With r2SCAN+rVV10, we obtain for Al3 La6 Se14 (P3, trigonal) a La 5d orbital occupancy per atom of 1.8, a La 4f orbital occupancy per atom of 0.2, a DOS-weighted average of E − E_F over occupied La 4f states of -1.22 eV, an Al 3p orbital occupancy per atom of 1.7, a Se 4p orbital occupancy per atom of 4.6 and a DOS-weighted average of E − E_F over occupied Se 4p states of -1.86 eV.

Calculations on Cs1 La1 S2 (R-3m, rhombohedral) with r2SCAN+rVV10 yield a Cs 5p orbital occupancy per atom of 6.0, a centroid of the occupied Cs 5p PDOS (E_VBM = 0) of -7.53 eV, a La 5d orbital occupancy per atom of 1.7, a La 4f orbital occupancy per atom of 0.2, a centroid of the occupied La 4f PDOS (E_VBM = 0) of -0.48 eV and a S 3p orbital occupancy per atom of 4.9.

With r2SCAN+rVV10, we obtain for K2CeUTe4 (P2/m) a K 3p orbital occupancy per atom of 6.0, a centroid of the occupied K 3p PDOS (E_VBM = 0) of -14.77 eV, a Ce 5d orbital occupancy per atom of 1.8, a Ce 4f orbital occupancy per atom of 1.2, a centroid of the occupied Ce 4f PDOS (E_VBM = 0) of -0.69 eV and a U 6d orbital occupancy per atom of 2.0.

Calculations on Hf1 Mg1 N2 (Pnma, orthorhombic) with r2SCAN meta-GGA yield a Hf 5d orbital occupancy per atom of 2.1, a centroid of the occupied Hf 5d PDOS (E_VBM = 0) of -3.29 eV, a N 2p orbital occupancy per atom of 4.5 and a centroid of the occupied N 2p PDOS (E_VBM = 0) of -2.64 eV.

Calculations on cubic Rb₂KFeF₆ with r2SCAN+U yield a F 2p orbital occupancy per atom of 5.8 and a centroid of the occupied F 2p PDOS (E_VBM = 0) of -1.98 eV.

Calculations on C₁₁H₉ClN₄OS₂ (P-1, triclinic) with r2SCAN+rVV10 yield a N 2p orbital occupancy per atom of 3.4, a centroid of the occupied N 2p PDOS (E_VBM = 0) of -4.75 eV, a S 3p orbital occupancy per atom of 3.8, a centroid of the occupied S 3p PDOS (E_VBM = 0) of -3.60 eV, a Cl 3p orbital occupancy per atom of 5.1 and a centroid of the occupied Cl 3p PDOS (E_VBM = 0) of -3.46 eV.

With r2SCAN meta-GGA, we obtain for Na6AmO6 (R-3) an Am 6d orbital occupancy per atom of 1.7, a centroid of the occupied Am 6d PDOS (E_VBM = 0) of -3.14 eV, an Am 5f orbital occupancy per atom of 5.8, a centroid of the occupied Am 5f PDOS (E_VBM = 0) of -1.69 eV, an O 2p orbital occupancy per atom of 4.9 and a centroid of the occupied O 2p PDOS (E_VBM = 0) of -2.03 eV.

Calculations on C1 Ga1 Y3 (Pm-3m, cubic) with r2SCAN meta-GGA yield an Y 4d orbital occupancy per atom of 1.9, a Ga 4s orbital occupancy per atom of 1.2, a DOS-weighted average of E − E_F over occupied Ga 4s states of -5.58 eV, a Ga 4p orbital occupancy per atom of 2.7, a DOS-weighted average of E − E_F over occupied Ga 4p states of -1.03 eV and a C 2p orbital occupancy per atom of 3.4.